Within r2SCAN on HSE06 geometries, lanthanum-site chromium (Cr_La) in A-type lanthanum sesquioxide (net charge +1, S = 1 spin state, roughly trigonal (C_3v)) is found to have a net spin magnetization summed over all Cr sites of 1.84 electrons, a net spin magnetization summed over all La sites of 0.02 electrons and a net spin magnetization summed over all O sites of 0.14 electrons.

Cr on Ge's site in rutile GeO2 [P42/mnm] (charge -1, spin 3/2, about D2h symmetry) was studied in PBEsol on HSE06 geometries, where its net spin magnetization summed over all Cr sites equals 2.71 electrons, its net spin magnetization summed over all Ge sites equals 0.05 electrons and its net spin magnetization summed over all O sites equals 0.24 electrons.

Cr on Ga's site in zinc-blende GaP [F-43m] (charge -2, spin 5/2, about Td symmetry) was studied in DD-PBE0 on HSE06 geometries, where its net spin magnetization summed over all Cr sites equals 4.11 electrons, its net spin magnetization summed over all Ga sites equals 0.43 electrons and its net spin magnetization summed over all P sites equals 0.46 electrons.